Compound; Symmetry; Theory; Remark; Formation energy [eV per atom]
ordered In0.6Al0.4P; C2/m; HSE; doubtful: it includes the strain energy of another functional's geometry; -0.14